DFT results

[optB88-vdW] SnGe2Sb2Se6 (R3m): density of states N(E) averaged over approximately E_F ± 0.4 eV = 0.202 states/eV per atom
[DFT (r2SCAN)] Cs4As3Cl3 (Cm): min. Cl–1NN distance = 3.315 Å, largest Cl–ligand distance in the first coordination shell = 3.624 Å
[DFT (PBE)] Y2Al5BN8 (P3m1), at 3 GPa: length of lattice vector a = 3.219 Å, c-axis length = 20.75 Å, mass density = 3.885 g/cm^3, mean nearest-neighbor separation = 1.876 Å, min. Y–1NN distance = 2.109 Å, largest Y–ligand distance in the first coordination shell = 2.329 Å
[Stillinger-Weber (force field)] CdHgZnSe3 (P3m1): bulk modulus = 57 GPa
[DFT (PBE)] CsCu2I3 (Cmcm) (remark: without LO-TO splitting): top zone-centre optical mode = 144 cm⁻¹
[MACE-MPA-0+D3(BJ) (machine-learned potential)] WMoSe2Te2 (P3m1), -2.4% uniaxial strain along [1-100] (remark: without LO-TO splitting): top zone-centre optical mode = 312 cm⁻¹
[DFT (LDA)] Sn2Ge3Si3 (P3m1), at 2 GPa: frequency of the lowest Γ-point optical mode (negative values denote imaginary frequencies) = 39.46 cm⁻¹
[PET-OMAD-S (machine-learned potential)] 3C-SiC (F-43m), +0.75% biaxial strain in the (110) plane: strain energy per atom = 1.878 meV per atom, direction-averaged in-plane stress σ_ip (positive for tension) = 3.863 GPa
[DFT (r2SCAN)] Zn2GeSiN4 (P2_1), +2.25% shear strain between [001] and [010]: average electron effective mass = 0.27 m_0
[DFT (PBE)] NbPO5 (Cc), on the lattice of NbSbO5 (remark: doubtful): direction-averaged hole mass m_h (harmonic mean) = 2.397 m_0
[DFT (PBE)] NbV (Cmmm), +1.5% shear strain between [100] and [001] (remark: without LO-TO splitting): top zone-centre optical mode = 226 cm⁻¹
[DFT (r2SCAN)] Rb2CrO3 (Cmce): calculated k-mesh bandgap (can be wider than the actual bandgap, values under 0.1 eV given as 0) = 1.31 eV
[hybrid DFT (HSE06)] LiAlTe2 (I-42d), on the lattice of LiGaTe2: calculated energy band gap = 3.2 eV
[DFT (LDA)] AgGaO2 (R3m): mean Fermi speed = 1.314 10⁵ m/s
[DFT (LDA)] Y2CuO4 (I4/mmm), at 2 GPa (remark: doubtful): density of states N(E) averaged over approximately E_F ± 0.2 eV = 0.098 states/eV per atom
[DFT (PBE)] rock salt KBr, at 1 GPa: average electron effective mass = 0.37 m_0 [measured: KBr (Fm-3m) at ambient pressure: electron mass = 0.7 m_e (polaron, cyclotron resonance)]